Computed values

- BaLa2O4 (Fd-3m): DFT (PBEsol) B0 95 GPa
- C1 Cd1 Ta2 (P63/mmc): DFT (PBEsol) B0 183 GPa
- Al1 Hf1 In1 Sc1 (I4/mmm): PET-OMat-S (machine-learned potential) B0 83 GPa
- Ag2 Li1 P2 Y1 (P-3m1): MACE-MPA-0 (machine-learned potential) B0 87 GPa
- In6BiSb2Te2Se (C2/m): DFT (PBEsol) B0 53 GPa
- Ge2 Pt2 Si1 (Cm): DFT (r2SCAN) B0 105 GPa
- Ti5Pt (Cmmm): MACE-MPA-0 (machine-learned potential) B0 126 GPa
- Al1 Cu1 Ga1 Hf1 (Pmmm): DFT (PBEsol) B0 128 GPa
- F6 H3 K2 Na1 (C2/m): DFT (PBEsol) B0 25 GPa
- Cl5 Fr2 O1 W1 (I4mm): hybrid DFT (HSE06) B0 9 GPa
- Ba2 O1 S3 Sn1 (Immm): DFT (PBEsol) B0 64 GPa
- Nb3Rh (Pm-3n): PET-OMAD-S (machine-learned potential) B0 183 GPa
- Ti3VCN3 (R3m): PET-MAD-S 1.6 (machine-learned potential) B0 258 GPa
- S5 Se1 Sn3 (R3): rVV10 B0 36 GPa
- Be1 Te2 Zn1 (Pmn21): PET-OMat-S+D3(BJ) (machine-learned potential) B0 54 GPa
- As6 Ga5 In1 (P3m1): DFT (PBEsol) B0 65 GPa
- Li3 O4 P1 (I-42m): PET-OMat-S (machine-learned potential) B0 73 GPa
- Ga1 Lu2 Ni2 (Immm): DFT (PBEsol) B0 112 GPa
- As1 Ga4 P1 Sb2 (Pmm2): SevenNet-l3i5 (machine-learned potential) B0 52 GPa
- O6 Pb1 Pt1 W1 (P312): DFT (PBEsol) B0 102 GPa
- Hg2 S1 Se4 Te1 Zn4 (Cm): Stillinger-Weber (force field) B0 69 GPa
- As1 Ba1 Ga1 (P3m1): DFT (LDA) B0 47 GPa
- Nb1 Ni4 Pt1 (F-43m): hybrid DFT (HSE06) B0 250 GPa
- cubic perovskite CsCdCl3: DFT (PBEsol) B0 36 GPa